First-principles data

transition-state theory on r2SCAN+rVV10 run on non-crystalline SnO2, reaction Sn-O + CH3OH → Sn-OCH3 + H-O of one molecule with one Sn-O bond, one bond selected for low ETS, r = 1.92 Å, CN(attacked Sn) = 6 O, CN(leaving O) = 2 Sn, θ(Sn–O–Sn) = 140° (remark: not checked against measurements; a learned potential made the glass; other bonds change too; may be several orders of magnitude too high; the search is unsure in glasses with a metal; rough, as the saddle's unstable mode wasn't resolved; the attacked bond doesn't fully break; no tunnelling or back reaction) finished: log10 of the rate in s⁻¹, normalized per bond, at the equilibrium gas loading for 1 bar and 25 °C = -17.5
r2SCAN+rVV10 run on GaMe3 adsorbed on graphite(0001), undissociated, 0.77 molecules/nm² finished: closest-contact distance between adsorbate Ga and surface C atoms not bonded to each other = 3.20 angstrom
r2SCAN on HSE06 geometries run on monoclinic HfO2, (N_O–Sc_Hf) defect complex, charge +1, spin 1/2, on the O site with 3 Hf at a mean 2.08 Å, about C1 symmetry, nucleus: O with 1 N at 1.39 Å, 2 Hf at 2.25 to 2.26 Å and 1 Sc at 2.26 Å, 1.39 Å from the atom with the most spin (remark: in a test radical the isotropic part was over 25% off the all-electron value) finished: ¹⁷O isotropic hyperfine coupling constant = -23.1 MHz, anisotropic ¹⁷O hyperfine coupling constant b (A∥ = a + 2b) = -20.4 MHz
HSE06 on r2SCAN geometries run on amorphous gallium zinc oxide with an atomic Ga:Zn ratio of 2:1, O atom (bonded to 2 Ga and 1 Zn; 2.80 Å from the defect) at an O vacancy (charge +2; the missing O was bonded to 2 Ga and 1 Zn; nearest metals Ga at 1.8 Å, Zn at 2.3 Å, Ga at 2.4 Å, Ga at 3.1 Å and Ga at 3.1 Å) (remark: such values missed their lab check; a learned potential made the glass) finished: ¹⁷O NMR quadrupolar coupling parameter C_Q = 6.36 MHz
BEEF-vdW on rev-vdW-DF2 geometries run on bare wurtzite ZnO(10-10), ordered monolayer of the thiol C11H25NS (R-SH → RS* + H*, R = 11-aminoundecyl, H* on a surface anion) (remark: not checked against measurements; a small difference, which magnifies errors) finished: reaction energy per additional molecule as coverage goes from 2.98 to 3.98 nm⁻² (negative if favourable) = -2.1 eV, reaction energy per additional molecule as coverage goes from 3.98 to 4.47 nm⁻² (negative if favourable) = -1.7 eV
HSE06 run on HfSiO4 (#141), (F_O–P_Si) defect complex, charge -1, spin 1/2, about C1 symmetry, nucleus: O with 1 Si at 1.66 Å and 2 Hf at 2.07 to 2.28 Å, 2.87 Å from the atom with the most spin (remark: this charge is never the stable one) finished: spin-up minus spin-down p occupation in the atom's PAW sphere = 0.008 electrons
r2SCAN+rVV10//rev-vdW-DF2 run on the reaction HCO* → CH* + O* on Si-terminated Mo3Si(110) precovered with 11.1 C per nm², 1.35 nm² cell (remark: the same calculation in rev-vdW-DF2 missed its lab check on clean surfaces' barriers; the surface itself rearranges; the layer rearranges into a lower form than its reference; the layer has a lower arrangement that the search missed; counts from the reactant's rearranged layer; may include a further rebuilding of the surface) finished: ETS − EIS, with the adsorbed reactant as initial state = 1.05 eV
PBEsol ΔSCF on r2SCAN+rVV10 geometries run on hydroxylated (001) surface of anatase TiO2 with 4.7 terminal OH groups per nm², F atom (in F2HOTi; bonded to Ti; accepting an H bond from O; one of 2 alike) of the adsorbed product of the step O-TiF3* + H2O → O-TiF2(OH)* + HF (earlier: TiF4 binds at O-H and loses F as HF), θ = 0.78 nm⁻² (remark: its lab check passed, but had no case like this; the real surface's full reconstruction is left out; the product may have lower forms) finished: EB(F 1s) (adsorbate-free surface E_vac = 0, calibrated to one experimental line) = 690.01 eV
rev-vdW-DF2 run on the reaction Al(N(CH3)2)Cl2* → AlCl2* + N(CH3)2* on Al-terminated NiAl(100) (remark: this method puts whole depositions too far uphill) finished: energy change of the surface reaction, each species adsorbed on its own = 0.28 eV
r2SCAN-D4/SMD//B3LYP-D4 run on ethylenediamine-assisted reaction Si(OSiH3)3-OH + H2O (aq, Si-O cleavage, SiO2 cluster model), 3 additional explicit water molecules, 1 M etchant, associative mechanism (remark: this method missed its lab check) finished: ΔG of the reactant complex vs. separated reactants (25 °C) = -12.8 kJ/mol, first transition-state free energy with respect to infinitely separated reactants (silicon–oxygen bond formation and hydrogen transfer, 25 °C) = 40.3 kJ/mol, free energy of intermediate 1 (adduct) at 25 °C with respect to the separated reactants = 32.0 kJ/mol, relative Gibbs energy of the adduct INT2 (25 °C, separated reactants as zero) = 16.7 kJ/mol, free energy of the H-transfer transition state TS3 relative to the isolated reactants at 25 °C = 32.1 kJ/mol, Gibbs energy of the third reaction intermediate (adduct) minus the summed Gibbs energies of the individual reactants at 25 °C = 31.3 kJ/mol
DD-r2SCAN run on monoclinic ZrO2, (C_O–Si_Zr) defect complex, lowest formation energy configuration for each q (remark: not checked against measurements) finished: charge-state -2 relaxation volume, Fermi level pinned to the valence band edge = 12.9 Å^3, relaxation volume of the defect with charge -2, electron chemical potential at the CBM = 12.3 Å^3, ∂E^f/∂ε_biax, (001) plane, tensile ε > 0, q = -2, EF = VBM = -13 meV/%, slope of defect formation energy vs. tensile strain, uniaxial stress along [100], charge -2, Fermi level at the valence band edge = -140 meV/%
optB88-vdW//rev-vdW-DF2 run on elementary step Al(CH3CH(CH2)CH3)F* → CH3CH(CH2)CH3* + AlF* over RuAl(110) (Al/Ru-terminated) (remark: this method puts whole depositions too far uphill) finished: energy change of the surface reaction, each species adsorbed on its own = -0.29 eV
HSE06 run on MgO (Fm-3m), Sc on Mg's site next to interstitial H, charge +1, spin 1/2, about C3v symmetry (remark: this charge is never the stable one) finished: summed spin population Σρ(H) = 0.46 electrons, summed spin population Σρ(Mg) = 0.02 electrons, summed spin population Σρ(O) = 0.48 electrons, summed spin population Σρ(Sc) = 0.04 electrons
RPBE//r2SCAN+rVV10 run on clean h-La2O3(0001), reaction La* + Hacnac(g) → La(acnac)* + H* (on O) (acnac = 4-iminopent-2-en-2-olate) at a top La atom (originally bonded to 6 O), 1.20 nm² surface cell (remark: not checked against measurements) finished: ligand uptake energy (negative = exothermic) = 0.12 eV
B3LYP-D4/C-PCM run on third transition state in the aqueous cleavage of the Si-O bond of Si(OH)2F-OH by H3PO4 with H3O⁺, 3 further explicit waters, etchant at 1 mol/L, its parts already together, associative path; at this point: Si-O breaks finished: silicon–oxygen separation along the bond to the leaving group = 2.301 angstrom, magnitude of the imaginary vibrational frequency = 142 cm⁻¹
RPBE ΔSCF on r2SCAN+rVV10 geometries run on pristine Mo(110), C atom (bonded to H, 2 C and Ru, and to Mo of the surface) of intact adsorbed (2,4-dimethylpentadienyl)(ethylcyclopentadienyl)ruthenium, θ = 0.89 nm⁻² (remark: not checked against measurements; partly dissociated, with a bond stretched by over 18%) finished: core-level C 1s binding-energy shift (relative to C bonded to H, 2 C and Ru in gaseous Ru(EtCp)(dmpd), 1.42, 1.43 and 2.20 Å from its heavy neighbours, after adding the adsorbate-free surface's work function) = -0.52 eV
r²SCAN run on amorphous Ga-Zn oxide (Ga:Zn = 1:2), Ga atom (neighbours O at 1.80, 1.83, 1.88 and 1.93 Å; nearest metal Zn at 2.85 Å; 6.35 Å from the defect) at an O vacancy holding one H (charge 0; as H on metal; the missing O was bonded to 1 Ga and 3 Zn; nearest metals Ga at 1.7 Å, Zn at 2.0 Å, Zn at 2.8 Å, Zn at 3.1 Å and Ga at 3.5 Å) (remark: a learned potential made the glass; the structure isn't a minimum in HSE06; it may ionize in a larger cell; this form is never the stable one in HSE06) finished: s-orbital spin population in the atom's PAW sphere = 0.004 electrons, on-site p spin magnetisation within the PAW radius = 0.000 electrons, local d spin magnetization in the PAW sphere = 0.001 electrons
r2SCAN+rVV10 run on amorphous SiO2 surface with 4.1 OH groups per nm², band of the symmetric Si-O stretch of O bonded to two Si (mixed with the skeletal bend at Si bonded to C, Cl and two O; the higher in wavenumber of 2 such; 3 modes per cell) at the reacting site after the step O-H* + O-Si(nPr)Cl2* → (O)2Si(nPr)Cl* + HCl (earlier: Si(nPr)Cl3 binds at O-H and loses Cl as HCl), cell area 1.5 nm² (remark: one small patch, and a learned potential made the glass; the product may have lower forms; less sure, as it couples to atoms that were held) finished: weight of the assigned motion in the band = 37 %
PBEsol on HSE06 geometries run on ZrSiO4 (#141), (Al_Si–H_i) defect complex, +1 charge state, S = 1/2, symmetry close to C1 finished: summed spin population Σρ(Al) = 0.00 electrons, summed spin population Σρ(H) = 0.00 electrons, summed spin population Σρ(O) = 1.04 electrons, summed spin population Σρ(Si) = -0.01 electrons, summed spin population Σρ(Zr) = -0.03 electrons
r2SCAN+rVV10 run on bilayer of MoSiGeN4 (N-Ge-N-Mo-N-Si-N from the bottom) on MoSi2N4 in AbBcBbA BcCaCcB stacking, stacking listed bottom to top, anions in uppercase, layers strained to a common in-plane lattice constant (remark: not checked against measurements) finished: Ev(Γ) vs. top-surface vacuum level = -4.668 eV, VBM weight on layer 1 from the bottom = 99 %, VBM weight on layer 2 from the bottom = 1 %, CB edge position (K point) vs. top vacuum level = -3.679 eV, proportion of the conduction-band-edge state localised in layer 1 from the bottom = 0.00 %, proportion of the conduction-band-edge state localised in layer 2 from the bottom = 100 %
r2SCAN+rVV10 on rescaled r2SCAN geometries run on MoSi2 (#139), hydrogen hopping between interstitial positions (remark: not checked against measurements) finished: activation barrier for 3D migration neglecting zero-point vibrational energy = 0.78 eV, 3D diffusion barrier with r2SCAN zero-point correction = 0.74 eV
HSE06 run on N vacancy with added F near the interface of Si3N4 on the polar faces of GaN, 6.0 Å deep in GaN, interface 2, N-face (000-1) GaN/Si3N4 (remark: one site in one model) finished: net magnetic moment (spin only) in charge state +2 = 0.00 Bohr magnetons, closest-neighbor bond length of the F atom, to Ga, charge state +2 = 2.166 angstrom, Q(F) from IAO analysis, charge state +2 = -0.44 e
r2SCAN+rVV10 run on hydroxylated α-Al2O3(0001) surface bearing 15.3 bridging OH per nm², reaction O-H* + O-Ta(NtBu)(NEt2)2* → (O)2Ta(NtBu)(NEt2)* + HNEt2 (later ligand exchange; following O-H* + Ta(NtBu)(NEt2)3 → O-Ta(NtBu)(NEt2)2* + HNEt2; the grafted Ta is bonded to one O and two OH of the surface), 1.37 nm² supercell (remark: this method missed its lab check on barriers) finished: ΔE‡ from the start of the reaction path = 0.11 eV, backward activation energy from the adsorbed product complex = 0.03 eV
HSE06 run on AlN, (Zr_Al–Va_Al) defect complex, charge 0, spin 1, about Cs symmetry, nucleus: N with 2 Al at 1.81 Å and 1 Zr at 1.95 Å, 3.31 Å from the atom with the most spin finished: spin-up minus spin-down p occupation in the atom's PAW sphere = 0.028 electrons